First-principles data

compound	case	theory	remark	result
atomic H adsorbed on TiN(111), with a full layer of O in the places of the next N	adsorbate loading of 1.08 per nm²	rev-vdW-DF2	not checked against measurements; an idealized termination	energy of adsorption, negative when adsorption is favorable -2.49 eV; adsorption energy referenced to half a gas-phase H2 molecule -0.06 eV
Pt(MeCp)Me3 adsorbed on Si(110), with one H on each top Si atom	undissociated, 0.80 molecules/nm²	rev-vdW-DF2//r2SCAN+rVV10	not checked against measurements	energy of adsorption, negative when adsorption is favorable -0.47 eV